DFT results

LAK on r2SCAN geometries gives an O atom (bonded to 1 In, 1 Ga and 1 Zn; 2.93 Å from the defect) at interstitial H (charge -1; as H on metal; nearest metals In at 1.8 Å, Zn at 2.0 Å, Ga at 2.9 Å, Ga at 3.0 Å and Ga at 3.2 Å) in amorphous-phase InGaZnO4 (remark: such values missed their lab check; a learned potential made the glass; usually not the lowest form at this charge; includes a lasting rearrangement of the glass) a quadrupole coupling C_Q of ¹⁷O of 4.95 MHz.